First-principles data

formula; space group; case; functional; remark; result
NbCrB2; #6; -; TASK; -; electronic density of states near the Fermi level (within about 0.4 eV) 0.462 states/eV per atom
Al (aluminium); #157; neutral vacancy (site 1 of 4), 54-atom cell; HSE06; -; electronic density of states near the Fermi level (within about 0.4 eV) 0.391 states/eV per atom
Pt5Ag3; #12; -; rev-vdW-DF2; -; electronic density of states near the Fermi level (within about 0.4 eV) 0.942 states/eV per atom
BaRh3Ge2; #74; -; r2SCAN+SOC; -; electronic density of states near the Fermi level (within about 0.4 eV) 0.392 states/eV per atom
Nb2MoWSe8; #25; -; r2SCAN+rVV10; -; "electronic density of states near the Fermi level (within about 0.4 eV) 0.476 states/eV per atom; alloy formation enthalpy from the Pmma parent compounds NbMoSe4 and NbWSe4 -0.107 meV per atom"
ZrRuAu2; P4/mmm; neutral Au-on-Ru antisite, 32-atom cell; PBEsol; doubtful; electronic density of states near the Fermi level (within about 0.4 eV) 0.576 states/eV per atom
Hf2NbMn8Al; #156; -; r2SCAN; -; "electronic density of states near the Fermi level (within about 0.4 eV) 0.852 states/eV per atom; spin polarization P close to the Fermi level 16.09 %; maximum site-projected spin moment 2.457 μ_B"
RhCoAl2; Fm-3m; Ru substituting for Co, 1 in 8; HSE06; -; electronic density of states near the Fermi level (within about 0.4 eV) 0.173 states/eV per atom
La2Cu3AuAs4; #21; P at the As position (site 3 of 3), 1 in 12; PBEsol; -; electronic density of states near the Fermi level (within about 0.4 eV) 0.240 states/eV per atom
Zn3Al; #139; Ge at the Al position, 1 in 8; r2SCAN; -; electronic density of states near the Fermi level (within about 0.4 eV) 0.302 states/eV per atom
In2Te; P-3m1; I substituting for Te, 1 in 9; HISS; doubtful; electronic density of states near the Fermi level (within about 0.4 eV) 0.214 states/eV per atom
antiperovskite Co3InN; -; -; r2SCAN+rVV10; -; "electronic density of states near the Fermi level (within about 0.4 eV) 0.409 states/eV per atom; spin polarization P close to the Fermi level -53.10 %; maximum site-projected spin moment 1.117 μ_B"